When Al2N2O3SiSr (P2_12_12_1) is calculated with r2SCAN, the ρ_calc is 3.63 g/cc, the decomposition energy ΔE_d (compound minus competing phases) is 3 meV per atom and the cohesive energy of the solid is 6.08 eV per atom. Experiment gives Al2N2O3SiSr (P212121) a density of 3.701 g/cm³ (orthorhombic, calculated from lattice parameters).
We ran r2SCAN on MgSe (I-43d) and found that its ρ_calc is 3.38 g/cc, its decomposition energy ΔE_d (compound minus competing phases) is 132 meV per atom and its cohesive energy of the solid is 3.46 eV per atom. Experimentally, MgSe (cubic) has a density of 4.2 g/cm³. Experimentally, MgSe (phase not stated) has a cohesive energy of 662 kJ/mol (heats of formation).
When Mo3Mn2C (I4/mmm) is calculated with r2SCAN, the shear elastic modulus is 99 GPa and the modulus of elasticity in tension is 244 GPa.
We ran r2SCAN+rVV10 on La2PdAgBi4 (P4/nmm) and found that its formation energy from the elements is -0.8 eV per atom.
When Sc2WCoOs4B2 (P4/mbm) is calculated with r2SCAN, the formation energy from the elements is -0.5 eV per atom.
When MgN2V (R-3m) (non-spin-polarized) is calculated with r2SCAN, the V/N is 9 Å3/atom.
We ran r2SCAN on the AlLi3Pt6(021) surface (Cmmm) and found that its WF is 3.6 eV.
When CrO3Si (Fmmm) is calculated with r2SCAN+U, the maximum local magnetic moment is 2.90 μ_B, the magnetisation μ_0M is 0.00 T and the magnetic energy difference ΔE = E_other − E_FM (lowest-energy other order) is -199 meV per magnetic atom.
We ran r2SCAN on the OsPaY(100) surface (Pnma) and found that its surface formation energy is 1.5 J m-2.
When AlSi3C3N (P3m1) is calculated with HSE06, the theoretical bandgap energy is 3.0 eV.
When FeLi2S5Y2 (P2_1/m) is calculated with r2SCAN, the formation energy from the elements is -1.8 eV per atom.
When AlMnMoTi (F-43m) is calculated with r2SCAN, the magnetic moment is 0.6 μB per atom.